DFT results

formula	space group	method	result
ordered CdTe$_{0.25}$Se$_{0.75}$	Pmm2, #25	Boltzmann equation in r²SCAN+rVV10	share of the lattice thermal conductivity that is tunnelling between modes at 300 K by the Boltzmann equation in r2SCAN 3.14 %; ratio of the best direction's lattice thermal conductivity to the worst's at 300 K by the Boltzmann equation in r2SCAN 1.12; lattice thermal conductivity in its worst direction at 300 K by the Boltzmann equation in r2SCAN 3.48 W/(m K); mean width of the phonons, as a share of their frequency, at 300 K by the Boltzmann equation in r2SCAN 2.98 %; mean lattice thermal conductivity in r2SCAN with dispersion forces at 300 K 3.76 W/(m K)
Sr2Ga2S5	Pbca	Boltzmann equation in r²SCAN	share of the lattice thermal conductivity that is tunnelling between modes at 300 K by the Boltzmann equation in r2SCAN 19.13 %; ratio of the best direction's lattice thermal conductivity to the worst's at 300 K by the Boltzmann equation in r2SCAN 1.32; lattice thermal conductivity in its worst direction at 300 K by the Boltzmann equation in r2SCAN 1.28 W/(m K); mean width of the phonons, as a share of their frequency, at 300 K by the Boltzmann equation in r2SCAN 2.17 %; mean lattice thermal conductivity in r2SCAN at 300 K 1.54 W/(m K)